DFT results

Calculations on mode I cleavage on (01-12) in SiC (carborundum) in P63mc (4H polytype, a corrugated cut whose sides interlock by 0.10 Å, with C outermost on one side and Si on the other) with r²SCAN (remark: not checked against measurements; may depend on the slab's thickness) yield a rigid W_sep (both faces together, unrelaxed) of 8.92 J m⁻² and a rigid separation energy per cut bond of 3.25 eV.

With r²SCAN, we obtain for a Ga atom (bonded to 5 O; to 4 O without the defect; 3.94 Å from the defect) at interstitial H (charge +1; as a hydroxyl; nearest metals Ga at 2.4 Å, Zn at 2.4 Å, Ga at 2.6 Å, Ga at 3.1 Å and Ga at 3.3 Å) in a-GaZnO (Ga:Zn = 2:1) (remark: such values missed their lab check; a learned potential made the glass) a C_Q(⁷¹Ga) of -18.4 MHz and an asymmetry parameter of the nuclear quadrupole interaction of 0.64.